{"compound": "MoAu3Zn2", "space_group": "P4/mmm", "method": "PET-OMat-S (machine-learned potential)", "Hill shear modulus [GPa]": 35.79, "VRH Young's modulus [GPa]": 98.44, "stiffness matrix element C11 [GPa]": 166.1, "stiffness matrix element C12 [GPa]": 117.2, "stiffness matrix element C13 [GPa]": 117.1, "stiffness matrix element C33 [GPa]": 150.8}
{"compound": "V-Pt compound VPt", "space_group": "Pm-3m", "system": "on the lattice of VRu", "method": "WC", "remark": "doubtful", "N(E) within ~0.2 eV of EF [states/eV per atom]": 1.699, "Fermi velocity averaged over the Fermi surface [10⁵ m/s]": 3.402, "spin polarisation near the Fermi level [%]": 26.27}